| Formula | Symmetry | Case | Method | Remark | Result | experiment |
|---|---|---|---|---|---|---|
| GaPdF<sub>7</sub> | No. 74 | - | r2SCAN+rVV10 | - | mean atomic volume 13.0 Å³/atom | - |
| MgSb5 | P63/mcm | - | r2SCAN+rVV10 | - | total magnetic moment per atom 0.00 μB/atom | - |
| LaBiFe2O6 | Pmn21 | - | r²SCAN | - | crystal density 7.56 g cm⁻³; energy above the lowest-energy combination of other phases 14 meV atom⁻¹; crystal binding energy relative to isolated atoms 5.38 eV/atom | - |
| InZn<sub>2</sub>O<sub>4</sub> | No. 10 | - | r²SCAN | the magnetic order is undecided | maximum atomic magnetic moment μ<sub>max</sub> 0.34 μ_B; spontaneous magnetization 0.05 T; absolute spin polarisation at the Fermi level 76 %; min(E<sub>non</sub>-FM) − E<sub>FM</sub> 0.0 meV per magnetic atom | - |
| CoTcO3 | R32 | - | r²SCAN | the magnetic order is undecided | total magnetic moment per atom 0.00 μB/atom | - |
| cobaltic fluoride | No. 12 | transition: Néel | HSE06 fit to orders, Monte Carlo | - | Néel temperature from HSE06 energy mapping 386 K | CoF3 (R-3c): Néel temperature = 460 K (Mössbauer spectroscopy) |
| NbMn4P2 | P42/mnm | - | r²SCAN | - | ΔH<sub>f</sub> -0.48 eV/atom | - |
| TiPdS<sub>2</sub> | No. 160 | - | r2SCAN+rVV10 | - | mean atomic volume 17.0 Å³/atom | - |
| Mn<sub>3</sub>SrO<sub>4</sub> | No. 152 | - | r2SCAN+U | - | calculated band-gap energy 1.39 eV | - |
| AlGeTaO6 | P-31c, #163 | - | r2SCAN+U | - | total magnetic moment per atom 0.00 μB/atom | - |
| MnTiHfC | No. 99 | - | r²SCAN | - | maximum atomic magnetic moment μ<sub>max</sub> 2.92 μ_B; spontaneous magnetization 0.35 T; absolute spin polarisation at the Fermi level 46 % | - |
| Ga4AsP3 | P-43m | - | HSE | - | mean atomic volume 21.0 Å³/atom | - |
| Cu<sub>4</sub>TiAs<sub>2</sub>P<sub>2</sub> | No. 156 | - | r2SCAN+rVV10 | - | mean atomic volume 15.3 Å³/atom | - |
| NbSn<sub>2</sub>SiS<sub>6</sub> | No. 2 | - | r2SCAN+rVV10 | the magnetic order is undecided | total magnetic moment per atom 0.01 μB/atom | - |
| tau-manganese aluminum | - | (101) face | r²SCAN | - | specific surface energy 1.61 J/m2 | - |
| Na<sub>12</sub>Co<sub>4</sub>O<sub>25</sub>C<sub>8</sub>Cl<sub>3</sub> | No. 2 | - | r2SCAN+U | - | bulk modulus B 49 GPa | - |